Calculated properties

m-hafnium(IV) oxide, tungsten at the hafnium position next to barium at the hafnium position (W_Hf–Ba_Hf), charge +1, spin 1/2, about C1 symmetry, nucleus: O with 3 Hf at 2.05 to 2.12 Å, 2.65 Å from the atom with the most spin; DD-PBE0 on HSE06 geometries (remark: a lower, rearranged state exists); isotropic hyperfine parameter a for ¹⁷O -6.37 MHz; anisotropic part b of the ¹⁷O hyperfine interaction (A∥ = a_iso + 2b) -4.31 MHz; electric quadrupole interaction constant eQV_zz/h of O-17 -0.69 MHz; local spin population from Voronoi analysis 0.024 electrons
monoclinic zirconium(IV) oxide (space group P2_1/c), oxygen interstitial next to niobium at the zirconium position (O_i–Nb_Zr), charge 0, spin 1/2, about C1 symmetry, nucleus: O with 1 O at 2.03 Å and 3 Zr at 2.10 to 2.21 Å, 2.03 Å from the atom with the most spin; DD-PBE0 on HSE06 geometries (remark: this charge is never the stable one); isotropic hyperfine parameter a for ¹⁷O -48.0 MHz; anisotropic part b of the ¹⁷O hyperfine interaction (A∥ = a_iso + 2b) -67.1 MHz; electric quadrupole interaction constant eQV_zz/h of O-17 -4.33 MHz; local spin population from Voronoi analysis 0.401 electrons
sapphire (aluminum(III) oxide), chromium at the aluminum position (Cr_Al), charge -1, spin 2, about C1 symmetry, nucleus: O with 3 Al at 1.81 to 1.93 Å and 1 Cr at 2.17 Å, 2.17 Å from the atom with the most spin; HSE06; isotropic hyperfine parameter a for ¹⁷O -8.23 MHz; anisotropic part b of the ¹⁷O hyperfine interaction (A∥ = a_iso + 2b) -1.03 MHz; electric quadrupole interaction constant eQV_zz/h of O-17 2.66 MHz; asymmetry parameter η 0.62; local spin population from Voronoi analysis 0.044 electrons; site-projected net spin of s character (PAW sphere) 0.003 electrons
anatase titanium(IV) oxide, yttrium at the titanium position next to nitrogen at the oxygen position (Y_Ti–N_O), charge +1, spin 1/2, about Cs symmetry, nucleus: O with 3 Ti at 1.91 to 1.99 Å, 2.7 Å from the atom with the most spin, mean of 2 alike; PBEsol on HSE06 geometries; isotropic hyperfine parameter a for ¹⁷O -4.36 MHz; anisotropic part b of the ¹⁷O hyperfine interaction (A∥ = a_iso + 2b) -3.13 MHz; local spin population from Voronoi analysis 0.020 electrons
ordered Hf0.5Zr0.5O2 (space group Pc), scandium at the hafnium position next to scandium at the hafnium position (Sc_Hf–Sc_Hf), polar orthorhombic phase, Hf and Zr in alternate (001) planes, charge -1, spin 1/2, about C1 symmetry, nucleus: O with 1 Sc at 2.06 Å, 1 Zr at 2.11 Å and 1 Hf at 2.16 Å, 2.63 Å from the atom with the most spin; HSE06 (remark: this charge is never the stable one); isotropic hyperfine parameter a for ¹⁷O -13.7 MHz; anisotropic part b of the ¹⁷O hyperfine interaction (A∥ = a_iso + 2b) -11.9 MHz; electric quadrupole interaction constant eQV_zz/h of O-17 1.67 MHz; asymmetry parameter η 0.67; local spin population from Voronoi analysis 0.068 electrons; site-projected net spin of s character (PAW sphere) 0.002 electrons
HfSiO4 (space group I41/amd), La on Hf's site next to P on Si's site, charge +1, spin 1/2, about C2v symmetry, nucleus: O with 1 Si at 1.62 Å, 1 Hf at 2.15 Å and 1 La at 2.43 Å, with the most spin, mean of 2 alike; DD-PBE0 on HSE06 geometries; isotropic hyperfine parameter a for ¹⁷O -13.7 MHz; anisotropic part b of the ¹⁷O hyperfine interaction (A∥ = a_iso + 2b) -29.8 MHz; electric quadrupole interaction constant eQV_zz/h of O-17 4.14 MHz; local spin population from Voronoi analysis 0.176 electrons
β-gallium sesquioxide (space group C2/m), lithium at the gallium position next to beryllium at the gallium position (Li_Ga–Be_Ga), charge -2, spin 1/2, on the Ga site with 4 O at a mean 1.84 Å and the Ga site with 6 O at a mean 2.00 Å, about C1 symmetry, nucleus: O with 3 Ga at 1.86 to 1.95 Å, 2.67 Å from the atom with the most spin; r2SCAN on HSE06 geometries (remark: in a test radical the isotropic part was over 25% off the all-electron value); isotropic hyperfine parameter a for ¹⁷O -17.5 MHz; anisotropic part b of the ¹⁷O hyperfine interaction (A∥ = a_iso + 2b) -13.8 MHz
alpha-quartz SiO2 (space group P3221), P on Si's site next to Zr on Si's site, charge 0, spin 1/2, about C1 symmetry, nucleus: O with 1 P at 1.58 Å and 1 Zr at 1.99 Å, 1.58 Å from the atom with the most spin; r2SCAN on HSE06 geometries (remark: this charge is never the stable one; in a test radical the isotropic part was over 25% off the all-electron value); isotropic hyperfine parameter a for ¹⁷O -11.8 MHz; anisotropic part b of the ¹⁷O hyperfine interaction (A∥ = a_iso + 2b) -3.23 MHz